First-principles data

crystal & symmetry & case & experimental value & functional & result \\
\hline
ferroelectric orthorhombic HfO2 & - & (010) biaxial strain, ε = +0.8% & unstrained HfO2 (phase not stated): electronic permittivity = 4 (from refractive index squared), refractive index = 2.08 (at 480 nm) & PBEsol & lowest q = 0 optical phonon frequency ν_opt (minus sign if imaginary) 121.2 1/cm; ⟨ε∞⟩ 5.070; n_avg (long-wavelength limit, mean over directions) 2.252 \\
fluorite-type CoSi2 & - & (001) biaxial strain, ε = -1.5% & - & GFN1-xTB (tight binding) & lowest q = 0 optical phonon frequency ν_opt (minus sign if imaginary) 286.7 1/cm \\
SnSi4C5 & R3m & - & - & GFN1-xTB (tight binding) & lowest q = 0 optical phonon frequency ν_opt (minus sign if imaginary) 88.76 1/cm \\
KBaI2Br & P4/mmm & - & - & PBEsol & lowest q = 0 optical phonon frequency ν_opt (minus sign if imaginary) -54.91 1/cm \\
NbP & I41md & - & - & PBEsol & lowest q = 0 optical phonon frequency ν_opt (minus sign if imaginary) 185.5 1/cm \\
HfNI & - & sheet, +1% biaxial strain in its plane & - & PBEsol & lowest q = 0 optical phonon frequency ν_opt (minus sign if imaginary) 61.97 1/cm \\
NbW2Si6 & #21 & - & - & PET-MAD-S 1.6 (machine-learned potential) & lowest q = 0 optical phonon frequency ν_opt (minus sign if imaginary) 156.8 1/cm \\
ordered In0.5Ga0.5S & #160 & lattice parameters set to InGaSe2 values & - & LDA & lowest q = 0 optical phonon frequency ν_opt (minus sign if imaginary) 54.51 1/cm \\
Hf4TaN5 & #139 & - & - & PET-MAD-S 1.6 (machine-learned potential) & lowest q = 0 optical phonon frequency ν_opt (minus sign if imaginary) 50.66 1/cm \\
SrCdZnAs2 & P3m1 & +3% biaxial strain in the (0001) plane & - & PBE & lowest q = 0 optical phonon frequency ν_opt (minus sign if imaginary) 57.89 1/cm \\
ordered Sn0.5Si0.5C & #187 & - & - & rev-vdW-DF2 & lowest q = 0 optical phonon frequency ν_opt (minus sign if imaginary) -187.0 1/cm \\
Y2PtZn & #123 & - & - & r²SCAN & lowest q = 0 optical phonon frequency ν_opt (minus sign if imaginary) 86.24 1/cm \\